{"compound": "rhombohedral RbSbF6", "space_group": "R-3, no. 148", "method": "r²SCAN", "formation energy per atom [eV atom⁻¹]": -2.79}
{"compound": "rhombohedral PbCdO3", "space_group": "R3c, no. 161", "method": "r2SCAN+rVV10", "formation energy per atom [eV atom⁻¹]": -1.17}
{"compound": "LiInF4", "space_group": "Pbcn", "method": "r2SCAN+rVV10", "formation energy per atom [eV atom⁻¹]": -2.98}
{"compound": "O3-NaFeO2", "measured": "formation enthalpy -698 kJ/mol (trigonal, 298 K)", "method": "r2SCAN+U", "formation energy per atom [eV atom⁻¹]": -1.80}
{"compound": "rhombohedral CaLu3O2N2", "space_group": "R-3m, no. 166", "method": "GGA-PBE", "formation energy per atom [eV atom⁻¹]": -2.35}
{"compound": "orthorhombic Ba2Pt2Al", "space_group": "Immm, no. 71", "method": "GGA-PBE", "formation energy per atom [eV atom⁻¹]": -0.75}
{"compound": "tetragonal AcRh2Si2", "space_group": "I4/mmm, no. 139", "method": "r²SCAN", "formation energy per atom [eV atom⁻¹]": -1.04}
{"compound": "Ni12Ge3Si3C", "space_group": "Pm", "system": "no spin", "method": "r²SCAN", "formation energy per atom [eV atom⁻¹]": -0.23}
{"compound": "tetragonal K2Li4O3", "space_group": "I4/mmm, no. 139", "method": "r2SCAN+rVV10", "formation energy per atom [eV atom⁻¹]": -1.71}
{"compound": "cubic MgPtBi", "space_group": "F-43m, no. 216", "method": "r²SCAN", "formation energy per atom [eV atom⁻¹]": -0.60}
{"compound": "La3S4", "space_group": "I-43d", "measured": "formation enthalpy -401 kcal/mol, or -2.48 eV/atom (298 K)", "method": "r²SCAN", "formation energy per atom [eV atom⁻¹]": -2.47}
{"compound": "tetragonal Ruddlesden-Popper Sr3Hf2O7", "space_group": "I4/mmm", "method": "r²SCAN", "formation energy per atom [eV atom⁻¹]": -3.54}
{"compound": "BaZr2SeS3", "space_group": "I4/mmm", "method": "r2SCAN+rVV10", "formation energy per atom [eV atom⁻¹]": -2.02}
{"compound": "tetragonal KMo2P2", "space_group": "I4/mmm, no. 139", "method": "GGA-PBE", "formation energy per atom [eV atom⁻¹]": -0.40}
{"compound": "orthorhombic CoRh3Ir2P3", "space_group": "Pmmm, no. 47", "method": "r²SCAN", "formation energy per atom [eV atom⁻¹]": -0.64}
{"compound": "hexagonal WMo2Fe2P5", "space_group": "P-6m2, no. 187", "method": "r²SCAN", "formation energy per atom [eV atom⁻¹]": -0.52}